compound; case; method; remark; Gibbs free energy change on adsorption (harmonic) at 200 °C and 10 Pa [eV]; Gibbs free energy change on adsorption (harmonic) at 300 °C and 10 Pa [eV]; Gibbs free energy change on adsorption (harmonic) at 400 °C and 10 Pa [eV]
Al(iPr-amd)Cl2 adsorbed on Al-terminated Ni2Al3(10-11); iPr-amd: N,N'-diisopropylacetamidinate; optB88-vdW//rev-vdW-DF2; "the same calculation in rev-vdW-DF2 missed its lab check on binding energies; some starts fell apart, so it may be short-lived"; -0.25; 0.10; 0.44